Calculated properties

r²SCAN+rVV10 gives La–Ge co-doped polar o-phase ZrO₂ (Pca2_1) with La on 12.5% and Ge on 6.25% of cation sites, compensated by vacancies on 3.12% of O sites (stress-free, one quasi-random Zr26La4Ge2O62 cell) (remark: the polar phase is strongly distorted; a more distorted form of the stress-free polar phase is lower) a V/N_cation of 35.31 Å^3 and a mean anion polar displacement (fluorite reference) of 0.204 Å.
r²SCAN+rVV10 predicts that Hf₀.₂₅Zr₀.₇₅O₂ in the polar orthorhombic phase (space group Pca2_1, No. 29) with uncompensated V_O on 1.56% of O sites (stress-free, one quasi-random Zr24Hf8O63 cell, lowest unconstrained path found for polarization reversal in 32 formula units) has a V/N_cation at the transition state of 33.69 Å^3 and a calculated band gap E_g (at the transition state) of 1.7 eV.
r²SCAN+rVV10 gives HfO₂ in the centrosymmetric, antipolar orthorhombic Pbca structure (clamped to the polar phase's (111) plane at +1% biaxial strain, in its own lowest orientation) a V/N_cation of 33.36 Å^3 and a σ_∥ (mean in-plane stress, tensile positive) of 5.1 GPa.
r²SCAN+rVV10 predicts that polar orthorhombic ZrO₂ (space group Pca2₁) ((111) film at -3% biaxial strain) has a V/N_cation of 32.71 Å^3, a mean anion polar displacement (fluorite reference) of 0.310 Å and a σ_∥ (mean in-plane stress, tensile positive) of -13.3 GPa.